* LaPt2Ga in Pnma: r²SCAN energy of formation -1.11 eV per atom
* LaZn11Ga in C2/m: r²SCAN energy of formation -0.20 eV per atom
* AgCu2HS2O10 in C2/m: r²SCAN energy of formation -0.98 eV per atom
* SnCl2F2 in P-1: r2SCAN+rVV10 energy of formation -1.94 eV per atom
* MgPdAl in Pbcm: r²SCAN energy of formation -0.63 eV per atom
* Ba2SrBiO6 in R-3: r²SCAN energy of formation -2.18 eV per atom
* 4Ha-NbSe2: r2SCAN+rVV10 energy of formation -0.99 eV per atom
* Hf3Ni2Zn9 in Immm: r²SCAN energy of formation -0.26 eV per atom
* Ag14AuSn in Amm2: r²SCAN energy of formation 0.00 eV per atom
* Ce6Ru2Pb in C2/m: r²SCAN energy of formation -0.41 eV per atom
* Sr3Mg2In3 in Cmcm: r²SCAN energy of formation -0.43 eV per atom
* V4CoIr5 in P4/mmm: r²SCAN energy of formation -0.43 eV per atom